Computed values

At the SevenNet-0 (machine-learned potential) level, ordered YSb0.2As0.8 [Immm] shows a lowest optical phonon at the zone centre (negative if imaginary) of 56.60 cm⁻¹.